{"compound": "Ti4GeC2P", "space_group": "P-6m2", "system": "neutral Ge interstitial, 32-atom cell", "method": "DFT-r2SCAN", "density of states within about 0.4 eV of the Fermi energy [states/eV per atom]": 0.408}
{"compound": "W2V2S5Te3", "space_group": "Pm", "system": "neutral S-on-W antisite (3-fold site), 24-atom cell, from the pure elements", "method": "DFT-r2SCAN", "remark": "doubtful: it includes the strain energy of another functional's geometry", "defect formation enthalpy ΔHf [eV]": 2.9}
{"compound": "NaNiSO4F", "space_group": "C2/c, No. 15", "system": "substitutional Li impurity at the Na site (Li_Na), 1 in 4", "method": "WC", "remark": "not the ground state; doubtful: it includes the strain energy of another functional's geometry", "substitution energy [eV]": 0.0}
{"compound": "Cd3Zn3S2Se4", "space_group": "Cm, No. 8", "system": "substitutional As impurity at the S site (As_S) (site 2 of 2), 1 in 6", "method": "DFT-r2SCAN", "a-axis length [Å]": 15.29, "b-axis length [Å]": 4.104, "c-axis lattice parameter [Å]": 9.835, "mean dopant-site bond length (CN = 4) [Å]": 2.531, "relative variation of the volume per atom [%]": 0.617}